Calculated properties

Formula, Space group, Case, Functional, Result
AgCo3, Pm-3m, -, PBE, density of states within about 0.2 eV of the Fermi level 1.162 states/eV per atom; mean Fermi velocity 2.965 10⁵ m/s; spin polarisation near the Fermi level -75.25 %; largest spin moment on one atom 1.766 μB
half-Heusler LiCdAs, F-43m, "(110) surface, 6.7 Å film", PBEsol+D3(BJ), electron affinity 3.85 eV